{"compound": "MoSe2Te2W", "space_group": "P-6m2", "system": "vanadium dopant on a W site, 1 of 4 replaced", "method": "DFT-LDA", "remark": "doubtful: it includes the strain energy of another functional's geometry", "ΔE_sub [eV]": -0.41}
{"compound": "vacancy-ordered double perovskite Cs2PbCl6", "space_group": "Fm-3m", "system": "Ga substituting for Pb, 1 in 4", "method": "GGA-PBE", "ΔE_sub [eV]": 0.09}
{"compound": "GeSiW", "space_group": "I4mm", "system": "Sn dopant on a Ge site, 1 of 9 replaced", "method": "AM05", "remark": "doubtful: it includes the strain energy of another functional's geometry", "ΔE_sub [eV]": 1.22}
{"compound": "hcp Hf", "space_group": "P63/mmc", "system": "Sc substituting for Hf, 1 in 36", "method": "SCAN", "remark": "doubtful: it includes the strain energy of another functional's geometry", "ΔE_sub [eV]": -0.10}
{"compound": "SSeTe2Zr2", "space_group": "P3m1", "system": "Br dopant on a Te site (site 1 of 2), 1 of 8 replaced", "method": "r²SCAN", "remark": "doubtful: it includes the strain energy of another functional's geometry", "ΔE_sub [eV]": -1.11}
{"compound": "GeN4Si2", "space_group": "Pm", "system": "S dopant on a N site (site 5 of 8), 1 of 16 replaced", "method": "MACE-MPA-0 (machine-learned potential)", "ΔE_sub [eV]": 2.62}
{"compound": "magnesite (MgCO3)", "space_group": "R-3c", "system": "H substituting for O, 1 in 18", "method": "GGA-PBEsol", "ΔE_sub [eV]": 5.76}
{"compound": "HfN4Zr3", "space_group": "Pm-3m", "system": "Ta dopant on a Hf site, 1 of 4 replaced", "method": "GGA-PBE", "remark": "doubtful: it includes the strain energy of another functional's geometry", "ΔE_sub [eV]": 1.64}
{"compound": "Hf2N3Zr2", "space_group": "R3m", "system": "C dopant on a N site (next to 6 Hf), 1 of 12 replaced", "method": "GGA-PBE", "remark": "doubtful: it includes the strain energy of another functional's geometry", "ΔE_sub [eV]": 1.51}
{"compound": "C2SiZr", "space_group": "R3m", "system": "Hf dopant on a Zr site, 1 of 7 replaced", "method": "MACE-MPA-0 (machine-learned potential)", "ΔE_sub [eV]": -0.27}
{"compound": "Ag2S", "space_group": "Cmcm", "system": "I dopant on a S site, 1 of 8 replaced", "method": "PW91", "remark": "doubtful: it includes the strain energy of another functional's geometry", "ΔE_sub [eV]": 1.07}
{"compound": "Al2C2NbTi3", "space_group": "P3m1", "system": "N dopant on a C site (next to 6 Ti), 1 of 8 replaced", "method": "GGA-PBE", "ΔE_sub [eV]": -1.97}